Simulation summary

Within DFT-r2SCAN, the recoil ejection of InF from the surface of initially bare amorphous InGaZnO4, with O replaced by 2 F at 0.9 per nm² (kick along the outward normal to the group InF as a whole with ligands that it shared with its neighbours, which has 3 In-O and 1 F-Ga bonds to the surface and whose In lies 1.10 Å below the highest atom, 1.16 nm² cell at 0 K) (remark: a learned potential made the glass) is found to have a mean Bader charge of the O bonded to it (before the kick) of -1.21 e.